Computed values

At the DFT (PBEsol) level, FeNbO4 (Cmmm) (remark: not the ground state; doubtful) shows a density of states within about 0.2 eV of the Fermi level of 0.283 states/eV per atom and a spin polarisation near the Fermi level of -27.43 %.
At the r2SCAN meta-GGA level, MnNiAl2 (110) (P4/mmm, no. 123) (9.9 Å film) shows a density of states within about 0.2 eV of the Fermi level of 0.500 states/eV per atom, a spin polarisation near the Fermi level of -30.19 % and a largest spin moment on one atom of 3.776 μB.
At the DFT-LDA level, ZrTi2N3 (Immm, no. 71) shows a density of states within about 0.2 eV of the Fermi level of 0.416 states/eV per atom.
At the DFT (PBEsol) level, the (100) surface of SrNi2Ge2 (I4/mmm) (4.2 Å film) shows a density of states within about 0.2 eV of the Fermi level of 0.605 states/eV per atom.
According to DFT (PBE), rhombohedral Bi (10-11) (11.3 Å film) (remark: doubtful) has a density of states within about 0.2 eV of the Fermi level of 0.184 states/eV per atom.
According to r2SCAN+rVV10+SOC, HfPtGe2 (Pmn21, no. 31) has a density of states within about 0.2 eV of the Fermi level of 0.333 states/eV per atom.
According to DFT-LDA, a free-standing 2D crystal of ZrSeTe (P3m1, no. 156) (2 layers) has a density of states within about 0.2 eV of the Fermi level of 0.261 states/eV per atom.
At the DFT-LDA level, the (11-20) surface of Au2AgSn (P-6m2) (4.2 Å film) shows a density of states within about 0.2 eV of the Fermi level of 0.471 states/eV per atom.
At the DFT (PBE) level, PbSi2Ge3 (I-4m2, no. 119) (remark: doubtful) shows a density of states within about 0.2 eV of the Fermi level of 0.073 states/eV per atom.
According to DFT-LDA, Ag3Ge (11-20) (P-6m2, no. 187) (7.2 Å film) (remark: doubtful) has a density of states within about 0.2 eV of the Fermi level of 0.348 states/eV per atom.
At the DFT (PBEsol) level, RuCuAl4 (R-3m, no. 166) shows a density of states within about 0.2 eV of the Fermi level of 0.384 states/eV per atom.
At the vdW-DF-cx level, C40 TaSi2 (0001) (P6422, no. 181) (8.8 Å film) shows a density of states within about 0.2 eV of the Fermi level of 0.759 states/eV per atom.